Calculated properties

Ti6NbRh5 in Immm, compare: mixture
functional: DFT-PBEsol
volume in PBEsol: 14.66 Å³ per atom
formation energy in PBEsol: -0.685 eV per atom

SbPS4 in P-1, (0 1 1) face
functional: r²SCAN+rVV10
ionization energy: 6.32 eV

Sn8Nb7O24(PO4) in Cm
functional: r²SCANh
magnetic moment: 0.00 μB per atom

Ti5Pd in P4/mmm
functional: r²SCAN+rVV10
calculated band gap: 0.00 eV

Tm2PdGe in P21/m
functional: DFT-r2SCAN
remark: 4f levels left out
calculated band gap: 0.00 eV

V2SiO4 in Pnma
functional: DFT-r2SCAN
bulk modulus: 144 GPa

stannite-type Cu2CdSiTe4
functional: the study of doping limits (r²SCAN+rVV10, against HSE06's band edges)
n-type doping limit below the conduction-band bottom: 0.77 eV
p-type doping limit above the valence-band top: -0.09 eV
higher doping limit: 0.77 eV

Ti3MoRe2 in Cmmm, (0 4 1) face
functional: DFT-r2SCAN
surface energy: 2.76 J/m²

Cu16Zn8ZrSi7S32 in Cm
functional: r²SCANh
volume: 18.2 Å³ per atom

TiB in Pnma
functional: r²SCAN+rVV10
density: 4.62 g/cm³
energy above competing phases: -19 meV/atom
cohesive energy: 6.52 eV/atom
states at Fermi level: 0.45 per eV per atom
experimental value: density = 4.5 g/cm³, cohesive energy = 279 kcal/mol (298 K)

V2O3(SeO4)2 in C2/c
functional: DFT-HSE06
calculated least direct gap: 3.74 eV
calculated band gap with spin-orbit coupling: 3.74 eV

Mg5Rh3 in I4/mmm, neutral Rh vacancy
functional: DFT-r2SCAN
energy of a vacancy of the most electronegative element: 1.52 eV
change of the net moment by a vacancy: 0.00 μB

PdZnIn in Cmcm, (1 3 0) face
functional: DFT-r2SCAN
adsorption energy of whole H2O in r2SCAN: -0.27 eV

Mg3Zr5C in P63/mcm
functional: DFT-r2SCAN
volume: 20.6 Å³ per atom

MgIn2N2 in R-3m
functional: the study of doping limits (r²SCAN, against HSE06's band edges)
n-type doping limit below the conduction-band bottom: -0.56 eV
p-type doping limit above the valence-band top: 0.37 eV
lower doping limit: -0.56 eV

alpha-AgGaO2 in R-3m
functional: r²SCAN+rVV10
formation energy: -1.47 eV per atom

NbSi23O48 in P1
functional: DFT-r2SCAN
shear modulus: 38 GPa
Young's modulus: 85 GPa

Ni2SiP in Pbca
functional: DFT-r2SCAN
magnetic moment: 0.00 μB per atom

Mg4ZnO5 in I4/m
functional: r²SCAN+rVV10
hole self-trapping energy: 0.48 eV
depth of the self-trapped hole's level: 1.16 eV

KLuO2 in R-3m
functional: G0W0 from r²SCAN, before the exciton
calculated band gap by G0W0, before the exciton: 6.16 eV

BeZnSn2As4 in I-4, lithium-on-zinc substitution
functional: the study of a defect (r²SCAN, against HSE06's band edges)
defect's formation energy in mid-gap, under the growth that favours it: 0.23 eV
defect's formation energy in mid-gap on its cheapest site, under the growth that favours it: 0.23 eV

Ca2Cu in Pnma
functional: optB86b-vdW
formation energy: -0.12 eV per atom

CsAgCO3 in Ibca, (0 1 1) face
functional: DFT-r2SCAN
surface energy: 0.20 J/m²

CrN2 in P63/mmc, interstitial Li
functional: DFT-r2SCAN
remark: may include the filling of a band
binding energy of one added Li atom: -1.85 eV
voltage for one added Li atom: -1.85 V